| formula | space group | system | theory | remark | result | experiment |
|---|---|---|---|---|---|---|
| ZnCr(BO3)2 | R-3, #148 | temperature: 300 | HSE | without scattering by spins | largest eigenvalue of the κ_l tensor at 300 K (HSE06 + BTE) 7.56 W/(m·K); average isotopically pure lattice thermal conductivity at 300 K (BTE, HSE06) 7.05 W/(m·K); lattice thermal conductivity along the a axis at 300 K from the Boltzmann transport equation with HSE06 7.56 W/(m·K); phononic thermal conductivity κ_ph parallel to the crystallographic b axis at 300 K from the BTE at the HSE06 level 7.56 W/(m·K); κ_L,c (300 K, BTE, HSE06) 5.62 W/(m·K) | - |
| Be5H2Se4 | I-4, #82 | temperature: 300, grain: 20 | HSE | - | largest eigenvalue of the κ_l tensor at 300 K (HSE06 + BTE) 30.36 W/(m·K); average isotopically pure lattice thermal conductivity at 300 K (BTE, HSE06) 34.65 W/(m·K); relative weight of the four-phonon channel in the scattering of phonons that carry heat, from HSE06-based Boltzmann transport at 300 K 3.4 %; phonon mean free path at 50% cumulative lattice thermal conductivity at 300 K (BTE, HSE06) 254.1 nm; lattice thermal conductivity along the a axis at 300 K from the Boltzmann transport equation with HSE06 30.36 W/(m·K); phononic thermal conductivity κ_ph parallel to the crystallographic b axis at 300 K from the BTE at the HSE06 level 30.36 W/(m·K) | - |
| calcite-type GaBO3 | R-3c, #167 | temperature: 300 | HSE | - | largest eigenvalue of the κ_l tensor at 300 K (HSE06 + BTE) 15.87 W/(m·K); average isotopically pure lattice thermal conductivity at 300 K (BTE, HSE06) 15.94 W/(m·K); relative weight of the four-phonon channel in the scattering of phonons that carry heat, from HSE06-based Boltzmann transport at 300 K 2.9 %; phonon mean free path at 50% cumulative lattice thermal conductivity at 300 K (BTE, HSE06) 34.3 nm; lattice thermal conductivity along the a axis at 300 K from the Boltzmann transport equation with HSE06 15.54 W/(m·K); phononic thermal conductivity κ_ph parallel to the crystallographic b axis at 300 K from the BTE at the HSE06 level 15.54 W/(m·K) | - |
| CuAl2Si2As5 | P1, #1 | temperature: 300 | HSE | - | largest eigenvalue of the κ_l tensor at 300 K (HSE06 + BTE) 22.56 W/(m·K); average isotopically pure lattice thermal conductivity at 300 K (BTE, HSE06) 22.12 W/(m·K); relative weight of the four-phonon channel in the scattering of phonons that carry heat, from HSE06-based Boltzmann transport at 300 K 9.9 %; phonon mean free path at 50% cumulative lattice thermal conductivity at 300 K (BTE, HSE06) 360.4 nm; lattice thermal conductivity along the a axis at 300 K from the Boltzmann transport equation with HSE06 21.87 W/(m·K); phononic thermal conductivity κ_ph parallel to the crystallographic b axis at 300 K from the BTE at the HSE06 level 22.34 W/(m·K) | - |
| ScAlO3 | C2/m, #12 | temperature: 300, grain: 20 | HSE | - | largest eigenvalue of the κ_l tensor at 300 K (HSE06 + BTE) 37.07 W/(m·K); average isotopically pure lattice thermal conductivity at 300 K (BTE, HSE06) 25.93 W/(m·K); relative weight of the four-phonon channel in the scattering of phonons that carry heat, from HSE06-based Boltzmann transport at 300 K 3.2 %; phonon mean free path at 50% cumulative lattice thermal conductivity at 300 K (BTE, HSE06) 65.6 nm; lattice thermal conductivity along the a axis at 300 K from the Boltzmann transport equation with HSE06 17.04 W/(m·K); phononic thermal conductivity κ_ph parallel to the crystallographic b axis at 300 K from the BTE at the HSE06 level 37.07 W/(m·K) | - |
| spinel Cu2GeO4 | I41/amd | temperature: 300 | HSE | without scattering by spins | largest eigenvalue of the κ_l tensor at 300 K (HSE06 + BTE) 30.28 W/(m·K); average isotopically pure lattice thermal conductivity at 300 K (BTE, HSE06) 22.76 W/(m·K); lattice thermal conductivity along the a axis at 300 K from the Boltzmann transport equation with HSE06 30.28 W/(m·K); phononic thermal conductivity κ_ph parallel to the crystallographic b axis at 300 K from the BTE at the HSE06 level 30.28 W/(m·K); κ_L,c (300 K, BTE, HSE06) 6.21 W/(m·K) | - |
| KAuO2 | Pmmm, #47 | temperature: 300 | HSE | - | largest eigenvalue of the κ_l tensor at 300 K (HSE06 + BTE) 26.33 W/(m·K); average isotopically pure lattice thermal conductivity at 300 K (BTE, HSE06) 9.92 W/(m·K); relative weight of the four-phonon channel in the scattering of phonons that carry heat, from HSE06-based Boltzmann transport at 300 K 19.5 %; phonon mean free path at 50% cumulative lattice thermal conductivity at 300 K (BTE, HSE06) 16.1 nm; lattice thermal conductivity along the a axis at 300 K from the Boltzmann transport equation with HSE06 1.54 W/(m·K); phononic thermal conductivity κ_ph parallel to the crystallographic b axis at 300 K from the BTE at the HSE06 level 1.78 W/(m·K) | - |
| AuIrS2 | R-3m | temperature: 300 | HSE | - | largest eigenvalue of the κ_l tensor at 300 K (HSE06 + BTE) 55.14 W/(m·K); average isotopically pure lattice thermal conductivity at 300 K (BTE, HSE06) 54.74 W/(m·K); relative weight of the four-phonon channel in the scattering of phonons that carry heat, from HSE06-based Boltzmann transport at 300 K 13.0 %; phonon mean free path at 50% cumulative lattice thermal conductivity at 300 K (BTE, HSE06) 199.8 nm; lattice thermal conductivity along the a axis at 300 K from the Boltzmann transport equation with HSE06 55.14 W/(m·K); phononic thermal conductivity κ_ph parallel to the crystallographic b axis at 300 K from the BTE at the HSE06 level 55.14 W/(m·K) | - |
| Na2TaNbO4 | P-3m1 | temperature: 300 | HSE | - | largest eigenvalue of the κ_l tensor at 300 K (HSE06 + BTE) 48.23 W/(m·K); average isotopically pure lattice thermal conductivity at 300 K (BTE, HSE06) 33.27 W/(m·K); relative weight of the four-phonon channel in the scattering of phonons that carry heat, from HSE06-based Boltzmann transport at 300 K 6.0 %; phonon mean free path at 50% cumulative lattice thermal conductivity at 300 K (BTE, HSE06) 55.3 nm; lattice thermal conductivity along the a axis at 300 K from the Boltzmann transport equation with HSE06 48.23 W/(m·K); phononic thermal conductivity κ_ph parallel to the crystallographic b axis at 300 K from the BTE at the HSE06 level 48.23 W/(m·K) | - |
| NiO2 | Fd-3m | temperature: 300 | HSE | - | largest eigenvalue of the κ_l tensor at 300 K (HSE06 + BTE) 100.43 W/(m·K); average isotopically pure lattice thermal conductivity at 300 K (BTE, HSE06) 110.95 W/(m·K); relative weight of the four-phonon channel in the scattering of phonons that carry heat, from HSE06-based Boltzmann transport at 300 K 1.6 %; phonon mean free path at 50% cumulative lattice thermal conductivity at 300 K (BTE, HSE06) 193.3 nm; lattice thermal conductivity along the a axis at 300 K from the Boltzmann transport equation with HSE06 100.43 W/(m·K); phononic thermal conductivity κ_ph parallel to the crystallographic b axis at 300 K from the BTE at the HSE06 level 100.43 W/(m·K) | - |
| ferroelectric LiNbO3 | - | temperature: 300 | HSE | - | largest eigenvalue of the κ_l tensor at 300 K (HSE06 + BTE) 4.95 W/(m·K); average isotopically pure lattice thermal conductivity at 300 K (BTE, HSE06) 4.04 W/(m·K); relative weight of the four-phonon channel in the scattering of phonons that carry heat, from HSE06-based Boltzmann transport at 300 K 8.0 %; phonon mean free path at 50% cumulative lattice thermal conductivity at 300 K (BTE, HSE06) 10.6 nm; lattice thermal conductivity along the a axis at 300 K from the Boltzmann transport equation with HSE06 3.57 W/(m·K); phononic thermal conductivity κ_ph parallel to the crystallographic b axis at 300 K from the BTE at the HSE06 level 3.57 W/(m·K) | thermal conductivity 4.5 W/(m K) (single crystal, in the basal plane, 300 K) |
| Pt2VO6 | C2/m, #12 | temperature: 300 | HSE | without scattering by spins, k-mesh untested | largest eigenvalue of the κ_l tensor at 300 K (HSE06 + BTE) 97.34 W/(m·K); average isotopically pure lattice thermal conductivity at 300 K (BTE, HSE06) 53.36 W/(m·K); lattice thermal conductivity along the a axis at 300 K from the Boltzmann transport equation with HSE06 37.74 W/(m·K); phononic thermal conductivity κ_ph parallel to the crystallographic b axis at 300 K from the BTE at the HSE06 level 97.34 W/(m·K); κ_L,c (300 K, BTE, HSE06) 24.27 W/(m·K) | - |